First-principles data

hexagonal BeLa3SbS7 in P63 | r2SCAN | incompressibility 47 GPa
tetragonal Zn2Rh4FeSi in P4/mmm | r2SCAN | C11 364 GPa | C12 141 GPa | C13 163 GPa | C33 331 GPa | C44 109 GPa | C66 90.0 GPa
rhombohedral PbTlSeCl in R3m | HSE06 | calculated bandgap 1.4 eV
2H-BaCoO3 in P63/mmc | r2SCAN+U | linear pressure coefficient of E_g -31.5 meV/GPa | calculated dE_g/d ln V 2.99 eV | calculated V(∂E_g^dir/∂V) 0.76 eV | logarithmic volume derivative of the magnetic moment 0.96 | bulk modulus 94.9 GPa